Calculated properties

bilayer of H-WSTe (S-W-Te from the bottom) on MoSe2 sliding from AbA BcB to AbA CaC stacking, bottom-up stacking notation, uppercase anions, strained into a commensurate 1×1 cell / optB86b-vdW (remark: not checked against measurements; sensitive to the choice of valence shells) / interlayer binding energy (in AbA BcB stacking): 25.46 meV/Å² / sliding barrier (out of AbA BcB stacking): 20.78 meV per unit cell / sliding barrier per area (out of AbA BcB stacking): 2.181 meV/Å² / energy barrier for sliding out of AbA CaC stacking: 14.06 meV per unit cell / peak interlayer shear stress (out of AbA BcB stacking): 552 MPa
amorphous SiO2 with 4.1 OH per nm², reaction [C4H10O3P]* + Ru(PhEt)(Et-chd) → [C4H10O3P]Ru(PhEt)* + Et-chd (Ru(PhEt)(Et-chd) = (1-ethyl-1,4-cyclohexadiene)(ethylbenzene)ruthenium) at a full inhibitor layer of butylphosphonic acid (bound by BuPO3H2 + OH* → PC4H10O3* + H2O; 3.4 per nm²), less one molecule per cell,, 1.45 nm² cell, gas at 10 Pa / transition-state theory on optB88-vdW//r2SCAN+rVV10 (remark: not checked against measurements; from a constrained structure, not a true saddle; one patch of a glass that a learned potential made; the constraint may raise the top; the products lie above the transition state; the slab has a lower form; with estimated vibrations) / Arrhenius activation energy of the reaction from the adsorbed state at 250 °C: 2.48 eV / log10 of the rate constant from the adsorbed state in s⁻¹ at 250 °C: -10.9 / lg of the reactive collision probability at the surface at 250 °C: -19.7
YZnGe (P63/mmc, hexagonal), r2SCAN-optimized geometry / LAK / average carrier speed at the Fermi level: 5.96 ×10⁵ m/s
freestanding (001)-oriented monoclinic ZrO2 (P21/c) thin film with a thickness of 8 cation layers, 2 O removed per 27 Å² of each surface, with 2 F added in place of each / HSE06 on r2SCAN+rVV10 geometries (remark: not checked against measurements; the k-mesh can miss a band edge) / mean ionization potential (IP) of the top and bottom surfaces: 10.24 eV / mean electron affinity of the two faces: 4.91 eV / computed VBM–CBM gap (counting any surface states): 5.33 eV